The (0001) surface of Zr3C2As2 (P-3m1) was studied in r2SCAN meta-GGA, where its work function Φ equals 5.13 eV.